Computed values

Formula, Space group, Case, Theory, Result
Fe0.75Al0.25F3, R-3c, random alloy, r2SCAN+U, mean absolute spin magnetic moment within Fe atomic spheres 4.08 μB
V0.25Mo0.75P4, "C2/c, monoclinic", statistically disordered mixed crystal, r2SCAN meta-GGA, mean absolute spin magnetic moment within Mo atomic spheres 0.07 μB; mean absolute spin magnetic moment within V atomic spheres 1.24 μB
Gd0.5La1.5CuO4, "I4/mmm, tetragonal", statistically disordered mixed crystal, r2SCAN meta-GGA, mean absolute spin magnetic moment within Gd atomic spheres 6.85 μB; mean absolute spin magnetic moment within Cu atomic spheres 0.48 μB
Y2Mo0.75Ti1.25O7, "I4_1/a, tetragonal", statistically disordered mixed crystal, r2SCAN+U, mean absolute spin magnetic moment within Mo atomic spheres 1.10 μB
Co2Fe0.5Zr0.5Al, Fm-3m, random alloy, r2SCAN meta-GGA, mean absolute spin magnetic moment within Co atomic spheres 1.06 μB; mean absolute spin magnetic moment within Fe atomic spheres 2.97 μB; mean absolute spin magnetic moment within Zr atomic spheres 0.21 μB; mean absolute spin magnetic moment within Al atomic spheres 0.06 μB
Fe2.25Cu0.75Sn, "P6_3/mmc, hexagonal", statistically disordered mixed crystal, r2SCAN meta-GGA, mean absolute spin magnetic moment within Fe atomic spheres 2.81 μB; mean absolute spin magnetic moment within Sn atomic spheres 0.07 μB
GdTi0.5Mn0.5O3, "Pnma, orthorhombic", statistically disordered mixed crystal, r2SCAN+U, mean absolute spin magnetic moment within Gd atomic spheres 6.83 μB; mean absolute spin magnetic moment within Mn atomic spheres 4.10 μB; mean absolute spin magnetic moment within Ti atomic spheres 0.06 μB
Mn0.75Rh0.25Sn2, I4/mcm, random alloy, r2SCAN meta-GGA, mean absolute spin magnetic moment within Mn atomic spheres 3.60 μB; mean absolute spin magnetic moment within Rh atomic spheres 0.13 μB
Ga0.75Mo0.25P, "F-43m, cubic", statistically disordered mixed crystal, r2SCAN meta-GGA, mean absolute spin magnetic moment within Mo atomic spheres 0.57 μB
HfMnAl, P63/mmc, random alloy, r2SCAN meta-GGA, mean absolute spin magnetic moment within Hf atomic spheres 0.18 μB; mean absolute spin magnetic moment within Mn atomic spheres 3.14 μB
Ni2.25Ag0.75Pt, "Pm-3m, cubic", statistically disordered mixed crystal, r2SCAN meta-GGA, mean absolute spin magnetic moment within Ni atomic spheres 0.92 μB; mean absolute spin magnetic moment within Pt atomic spheres 0.27 μB
Ti1.167Nb3.833Te4, I4/m, random alloy, r2SCAN meta-GGA, mean absolute spin magnetic moment within Ti atomic spheres 0.24 μB
GdTa0.5Nb0.5O4, "C2/c, monoclinic", statistically disordered mixed crystal, r2SCAN meta-GGA, mean absolute spin magnetic moment within Gd atomic spheres 6.88 μB
Gd0.875Y0.125NbO4, "C2/c, monoclinic", statistically disordered mixed crystal, r2SCAN meta-GGA, mean absolute spin magnetic moment within Gd atomic spheres 6.88 μB
Cd0.75Fe0.25Se, "P6_3mc, hexagonal", statistically disordered mixed crystal, r2SCAN+rVV10, mean absolute spin magnetic moment within Fe atomic spheres 3.34 μB
V0.375Sn0.625O2, "P4_2/mnm, tetragonal", statistically disordered mixed crystal, r2SCAN+U, mean absolute spin magnetic moment within V atomic spheres 0.84 μB
Ti2.5Sc2.5Ge4, "Pnma, orthorhombic", statistically disordered mixed crystal, r2SCAN meta-GGA, mean absolute spin magnetic moment within Ti atomic spheres 0.27 μB; mean absolute spin magnetic moment within Sc atomic spheres 0.06 μB
Zr0.5Hf0.5VSi, P4/nmm, random alloy, r2SCAN meta-GGA, mean absolute spin magnetic moment within V atomic spheres 0.14 μB
Ca0.25La0.75VO3, "Pnma, orthorhombic", statistically disordered mixed crystal, r2SCAN+U, mean absolute spin magnetic moment within V atomic spheres 1.30 μB
Mn0.75Fe0.25Sn2, "I4/mcm, tetragonal", statistically disordered mixed crystal, r2SCAN meta-GGA, mean absolute spin magnetic moment within Mn atomic spheres 3.54 μB; mean absolute spin magnetic moment within Fe atomic spheres 2.60 μB
Sr2V0.75Sn0.25O4, I4/mmm, random alloy, r2SCAN+U, mean absolute spin magnetic moment within V atomic spheres 0.78 μB
LaV0.875Y0.125O3, P21/c, random alloy, r2SCAN+U, mean absolute spin magnetic moment within V atomic spheres 1.48 μB
GdYBiO2, "I4/mmm, tetragonal", statistically disordered mixed crystal, r2SCAN meta-GGA, mean absolute spin magnetic moment within Gd atomic spheres 6.85 μB
Ag2Zn0.25Fe0.75SiS4, "Pc, monoclinic", statistically disordered mixed crystal, r2SCAN meta-GGA, mean absolute spin magnetic moment within Fe atomic spheres 3.26 μB
Sr2V0.5Sn0.5O4, "I4/mmm, tetragonal", statistically disordered mixed crystal, r2SCAN+U, mean absolute spin magnetic moment within V atomic spheres 0.79 μB
V1.5Ti1.5O5, "C2/c, monoclinic", statistically disordered mixed crystal, r2SCAN+U, mean absolute spin magnetic moment within V atomic spheres 1.64 μB; mean absolute spin magnetic moment within Ti atomic spheres 0.15 μB
GdV0.25Al0.75O3, "Pnma, orthorhombic", statistically disordered mixed crystal, r2SCAN+U, mean absolute spin magnetic moment within Gd atomic spheres 6.86 μB; mean absolute spin magnetic moment within V atomic spheres 1.47 μB
Gd0.5La1.5Sn2O7, Fd-3m, random alloy, r2SCAN meta-GGA, mean absolute spin magnetic moment within Gd atomic spheres 6.84 μB
Mn1.25Zr3.75Si3, P63/mcm, random alloy, r2SCAN meta-GGA, mean absolute spin magnetic moment within Zr atomic spheres 0.05 μB; mean absolute spin magnetic moment within Mn atomic spheres 3.63 μB
Ru0.25Mn0.75Si, P213, random alloy, r2SCAN meta-GGA, mean absolute spin magnetic moment within Mn atomic spheres 2.44 μB; mean absolute spin magnetic moment within Ru atomic spheres 0.20 μB; mean absolute spin magnetic moment within Si atomic spheres 0.11 μB
GdTa0.125Nb0.875O4, "C2/c, monoclinic", statistically disordered mixed crystal, r2SCAN meta-GGA, mean absolute spin magnetic moment within Gd atomic spheres 6.88 μB
Gd0.625Y0.375NbO4, C2/c, random alloy, r2SCAN meta-GGA, mean absolute spin magnetic moment within Gd atomic spheres 6.88 μB